Calculated properties

HSE06 run on In DB (neighbors: 2 As, 1 O) near the HfO2/InAs(001) interface (In-terminated InAs), 0.3 Å into the InAs from interface 1, the upper cation-terminated (001) face of InAs against HfO2, total charge +1, reaction: In-H + H on an anion → bare In + H2 (remark: one path at one site in one model; the atom ends bonded to another, not bare; an end point may not be fully relaxed; not checked against measurements) finished: energy of the final state with respect to the bare neutral dangling bond, a free H2 molecule and a hole at the InAs valence band maximum = -0.84 eV